MACE-MPA-0 (machine-learned potential) run on In3GaP2Sb2 [Cm, monoclinic], P = 1 GPa (remark: without LO-TO splitting) finished: highest-frequency Γ mode without LO–TO splitting = 314 cm^-1
r2SCAN+D3(BJ)-ATM run on Ca2ZrO4 [Pbam, orthorhombic] (remark: without LO-TO splitting) finished: highest-frequency Γ mode without LO–TO splitting = 657 cm^-1